Simulation summary

According to PBE0-D3(BJ) on r2SCAN+rVV10 geometries, the reaction Si-O + HF → Si-F + H-O of one molecule with one Si-O bond in carbon-doped oxide (SiCOH) with one CH3 per Si (amorphous Si22C22O33H66 model) (average of 3 typical bonds) (remark: barely checked against measurements; the glass is a bond-switching model; probably about 0.2 eV too low, to judge by coupled cluster on molecules; at some sites a higher saddle may lie on the way) has a transition-state energy relative to the gas-phase molecule and pristine glass of 1.01 eV and an E_a (from the molecule's lowest state next to the bond) of 1.31 eV.

According to ωB97M-V//r2SCAN+rVV10, the reaction Hf(NO3)4 → Hf(NO3)3* + NO3* on amorphous Al2O3 with 7.2 OH/nm² (1.11 nm² supercell) (remark: r2SCAN+rVV10 missed its lab check on barriers; a lower path may exist; one patch of a glass that a learned potential made; other bonds change too; the slab has a lower form) has a saddle-point energy relative to the isolated reactants of -0.61 eV.

According to optB88-vdW//r2SCAN+rVV10, the reaction [C2H3O2]* + MoCl5 → Cl* + [C2H3O2]MoCl4* at a full inhibitor layer of acetic acid (bound by AcOH → C2H3O2* + ½ H2; 7.6 per nm²), less one molecule per cell, on bare ruthenium(0001) (1.57 nm² supercell) (remark: not checked against measurements; from a constrained structure, not a true saddle; the top may be a constrained point on the way into the layer) has a saddle-point energy relative to the isolated reactants of -0.71 eV.

At the rev-vdW-DF2 on r2SCAN+rVV10 geometries level, the reaction Si-N + HBr → Si-Br + H-N of one molecule with one Si-N bond in Si36N22C28H54 model of a-SiCN:H at 39 at% H (single site picked for low TS energy, d(Si–N) = 1.76 Å, attacked Si coordination 1 H + 1 N + 2 C, leaving N coordination 3 Si, ∠Si–N–Si = 112° and 128° from that bond) (remark: barely checked against measurements; the glass is a bond-switching model; probably about 0.2 eV too low, to judge by coupled cluster on molecules; a higher saddle may lie on the way) shows a transition-state energy relative to the gas-phase molecule and pristine glass of 0.15 eV.

At the r2SCAN+rVV10 level, the reaction Si-CH3 + HCl → Si-Cl + CH4 of one molecule with one Si-CH3 bond in porous OSG low-k dielectric (SiCOH) with Si:CH3 = 3:2 (represented by Si27C18O45H54) (average of 3 typical bonds) (remark: barely checked against measurements; the glass is a bond-switching model; probably about 0.2 eV too low, to judge by coupled cluster on molecules) shows a transition-state energy relative to the gas-phase molecule and pristine glass of 1.64 eV and an E_a (from the molecule's lowest state next to the bond) of 2.01 eV.

According to PBE0-D3(BJ) on r2SCAN+rVV10 geometries, the reaction Si-H + HF → Si-F + H2 of one molecule with one Si-H bond in silicon-rich amorphous SiN:H network in which H makes up 13% of the atoms (Si52N56H16 cell) (at one 1.49 Å bond picked for a low transition state, with the attacked Si bonded to 1 H, 2 N and 1 Si, and the leaving H to 1 Si) (remark: barely checked against measurements; the glass is a bond-switching model; probably about 0.2 eV too low, to judge by coupled cluster on molecules) has a transition-state energy relative to the gas-phase molecule and pristine glass of 0.66 eV and an E_a (from the molecule's lowest state next to the bond) of 1.21 eV.

According to r2SCAN+rVV10, the reaction Si-C + H2O → Si-OH + H-C of one molecule with one Si-C bond in SiBCN glass (H atomic fraction 8%, model stoichiometry Si28B24N54C8H10) (1.93 Å bond selected for a low-energy activated complex, first shell of 3 N and 1 C for the attacked Si, 2 B and 2 Si for the leaving C, Si–C–neighbor angles 95°, 112°, 129°) (remark: barely checked against measurements; the glass is a bond-switching model; other bonds change too; this glass's gap and easiest reactions may be those of defects; probably about 0.2 eV too low, to judge by coupled cluster on molecules; a higher saddle may lie on the way) has a transition-state energy relative to the gas-phase molecule and pristine glass of -0.36 eV and an E_a (from the molecule's lowest state next to the bond) of 0.37 eV.

At the r2SCAN on r2SCAN+rVV10 geometries level, the reaction Si-O + H2O → Si-OH + H-O of one molecule with one Si-O bond in low-density amorphous SiO2 (at one Si–O–Si bridge of 160° chosen for a low-energy transition state and product, scissile bond 1.63 Å, 4 O around the attacked Si, 2 Si around the leaving O) (remark: barely checked against measurements; the glass is a bond-switching model; probably about 0.2 eV too low, to judge by coupled cluster on molecules) shows a transition-state energy relative to the gas-phase molecule and pristine glass of 0.62 eV and an E_a (from the molecule's lowest state next to the bond) of 1.01 eV.

According to r2SCAN+rVV10, the reaction Si-N + NH3 → Si-NH2 + H-N of one molecule with one Si-N bond in a-Si3N4 (one typical bond, r = 1.74 Å, θ(Si–N–Si) = 109°/130° to it, nearest neighbors of attacked Si: 4 N, of leaving N: 3 Si) (remark: barely checked against measurements; a learned potential made the glass; probably about 0.2 eV too low, to judge by coupled cluster on molecules; the attacked bond doesn't fully break; a higher saddle may lie on the way) has a transition-state energy relative to the gas-phase molecule and pristine glass of 2.68 eV.

At the PBE0-D3(BJ) on r2SCAN+rVV10 geometries level, the reaction Si-O + H2 → Si-H + H-O of one molecule with one Si-O bond in SiOCN glass (H atomic fraction 11%, model stoichiometry Si40O40N18C10H14) (for cleavage of one typical 1.63 Å bond between the Si under attack (bound to 2 O, 1 N, 1 C) and the departing O (bound to 2 Si, bond angle 126°)) (remark: barely checked against measurements; the glass is a bond-switching model; probably about 0.2 eV too low, to judge by coupled cluster on molecules; the attacked bond doesn't fully break) shows a transition-state energy relative to the gas-phase molecule and pristine glass of 2.68 eV and an E_a (from the molecule's lowest state next to the bond) of 2.84 eV.

According to ωB97M-V//r2SCAN+rVV10, the reaction Ru(tmm)(CO)3 → Ru(tmm)(CO)2* + CO (Ru(tmm)(CO)3 = tricarbonyl(trimethylenemethane)ruthenium) at a full inhibitor layer of acetylacetone (enol) (bound by Hacac + OH* → C5H7O2* + H2O; 3.1 per nm²), less one molecule per cell, on amorphous Ta2O5 with 4.7 OH/nm² (1.27 nm² supercell) (remark: not checked against measurements; an unconfirmed saddle; one patch of a glass that a learned potential made; the slab has a lower form) has a saddle-point energy relative to the isolated reactants of 0.58 eV, a surface reaction barrier starting from the adsorbed state of 1.46 eV and a change in transition-state energy due to the inhibitor (inhibited − uninhibited, most favorable site on each) of -0.06 eV.

According to r2SCAN+rVV10, the reaction Si-O + H2 → Si-H + H-O of one molecule with one Si-O bond in P2O5-SiO2 glass with an atomic ratio Si:P of 8:1 (model composition Si32P4O74) (lowest of all such bonds tested) (remark: barely checked against measurements; the glass is a bond-switching model; probably about 0.2 eV too low, to judge by coupled cluster on molecules) has a transition-state energy relative to the gas-phase molecule and pristine glass of 2.01 eV.

According to r2SCAN on r2SCAN+rVV10 geometries, the reaction P=O + NH3 → P(NH2)-OH of one molecule with one P=O bond in borophosphosilicate glass with three B and two P to 14 Si (modelled as Si28B6P4O75) (at one 1.45 Å bond picked for a low transition state, with the attacked P bonded to O at 1.45, O at 1.56, O at 1.57 and O at 1.58 Å, and the double bond's O to P at 1.45 Å, the 1st of 2 such) (remark: barely checked against measurements; the glass is a bond-switching model; probably about 0.2 eV too low, to judge by coupled cluster on molecules) has a transition-state energy relative to the gas-phase molecule and pristine glass of 1.18 eV and an E_a (from the molecule's lowest state next to the bond) of 1.51 eV.

According to r2SCAN+rVV10, the reaction MoCp2H2 → MoH2(C5H5)* + C5H5* (MoCp2H2 = bis(cyclopentadienyl)dihydridomolybdenum) at a full inhibitor layer of butanethiol (bound by BuSH → C4H9S* + ½ H2; 5.6 per nm²), less one molecule per cell, on TiN (100), bare (1.78 nm² supercell) (remark: not checked against measurements; from a constrained structure, not a true saddle; the inhibitors move aside, over an unknown barrier; the reference layer relaxed to a lower form) has a saddle-point energy relative to the isolated reactants of 3.11 eV, a surface reaction barrier starting from the adsorbed state of 3.62 eV and a change in transition-state energy due to the inhibitor (inhibited − uninhibited, most favorable site on each) of 5.19 eV.

According to optB88-vdW//r2SCAN+rVV10, the reaction HfCl4 → HfCl4* (between the inhibitors) at a full inhibitor layer of (dimethylamino)trimethylsilane (bound by SiMe3(NMe2) → SiC5H14N* + ½ H2; 2.0 per nm²) on bare tungsten(110) (1.48 nm² supercell) (remark: not checked against measurements; the inhibitors move aside, over an unknown barrier; the top may be a constrained point on the way into the layer) has a saddle-point energy relative to the isolated reactants of -0.03 eV and a surface reaction barrier starting from the adsorbed state of 0.48 eV.

At the optB88-vdW//r2SCAN+rVV10 level, the reaction O-H* + HfCp(NMe2)3 → O-Hf(C5H5)(NMe2)2* + HNMe2 (HfCp(NMe2)3 = (cyclopentadienyl)tris(dimethylamido)hafnium) at a full inhibitor layer of butylamine (bound by BuNH2 + OH* → C4H10N* + H2O; 4.2 per nm²) on amorphous HfO2 with 6.7 OH/nm² (1.19 nm² supercell) (remark: not checked against measurements; a higher saddle may lie on the way; from a constrained structure, not a true saddle; one patch of a glass that a learned potential made; the true top may be higher) shows a saddle-point energy relative to the isolated reactants of 2.03 eV, a surface reaction barrier starting from the adsorbed state of 3.15 eV and a change in transition-state energy due to the inhibitor (inhibited − uninhibited, most favorable site on each) of 3.76 eV.